r2SCAN ΔSCF on r2SCAN+rVV10 geometries gives an S atom (in SH; bonded to H, and to 3 Mo of the surface) of reacted H2S (split into SH (on Mo) and H (on Mo)) on O-covered Mo(110) (0.50 ML, threefold sites, 2×1) (coverage 0.89 per nm²) (remark: not checked against measurements; other products may be lower) a core-level S 2p3/2 binding-energy shift (relative to S bonded to 2 H in gaseous H2S, after adding the adsorbate-free surface's work function) of -3.01 eV, an initial-state part of the S 2p3/2 shift (relative to S bonded to 2 H in gaseous H2S, after adding the adsorbate-free surface's work function) of 1.02 eV and a final-state (screening) part of the S 2p3/2 shift (relative to S bonded to 2 H in gaseous H2S, after adding the adsorbate-free surface's work function) of -4.03 eV. transition-state theory on r2SCAN-D4//PBE0-D3(BJ) predicts that the gas-phase reaction GeI4 + HF → GeFI3 + HI (remark: not checked against measurements; the barrier from the reactants' complex may be much higher) has a log10 of the rate per molecule in s⁻¹ under 100 Pa of the co-reactant (200 °C) of -8.4, a log10 of the rate per molecule in s⁻¹ under 100 Pa of the co-reactant (300 °C) of -6.3 and a log10 of the rate per molecule in s⁻¹ under 100 Pa of the co-reactant (400 °C) of -4.9.